DFT results

ordered Mg2Si0.5Ge0.5 (space group #123), [100] axis strained uniaxially by -3% | PET-MAD-S 1.6+D3(BJ) (machine-learned potential) | frequency of the lowest Γ-point optical mode (negative values denote imaginary frequencies): 154.5 cm^-1
MnNbO4 (space group #65) | MACE-MPA-0 (machine-learned potential) (remark: not the ground state) | shear modulus (VRH average): 66.15 GPa | VRH-averaged elastic modulus E: 174.0 GPa | polycrystalline Poisson's ratio ν (Hill average): 0.316 | longitudinal acoustic velocity (polycrystalline average): 7.057 km s⁻¹ | polycrystalline transverse sound velocity: 3.664 km s⁻¹ | Debye temperature ΘD from the average sound velocity: 534.8 K
NaBiO3 (space group #161), constrained to the NaNbO3 lattice | HSE06 | theoretical minimum direct band gap: 2.051 eV
Nb2V2CN3 (space group #8), [001] axis strained uniaxially by -1% | PBE | mean density of states in a window of roughly ±0.2 eV centred on EF: 0.465 states/eV per atom | strain-induced change in total energy: 1.177 meV per atom | σ_uniaxial (tensile > 0): -3.800 GPa
Ti4Pt3NiGe4 (space group #160) | PBEsol | volume per atom: 16.6 A^3/atom
Hf3GeO8 (space group P-4m2) | MACE-MPA-0 (machine-learned potential) | volume per atom: 11.1 A^3/atom
Li2FeCl4 (space group #65) | PET-OMat-S (machine-learned potential) (remark: without LO-TO splitting) | highest phonon wavenumber at q = 0 (without LO–TO splitting): 330 cm^-1
K2BiNbO6 (space group Fm-3m) | PBEsol (remark: doubtful) | harmonic average of the effective mass of holes over crystal directions: 1.408 m0
Hf3TiO8 (space group P-4m2) | LDA | theoretical density: 9.563 g cm⁻³ | mean distance to the closest neighbouring atom: 2.012 Å | a-axis lattice constant: 3.491 Å | c lattice constant: 10.13 Å | ⟨d⟩ from the Ti site to its 8 NNs: 2.130 Å
Mo3Cr3Pb2 (space group #155) | r²SCAN (remark: doubtful) | net magnetization: 0.76 μB/atom
ordered VSe0.5S0.5 (space group #44) | LDA | volume per atom: 13.8 A^3/atom
InGaZnO4 (space group R3m), -4.5% uniaxial strain along [0001] | r²SCAN | theoretical band gap: 1.85 eV; vs measured: unstrained InGaZnO4 (phase not stated): band gap = 3.4 eV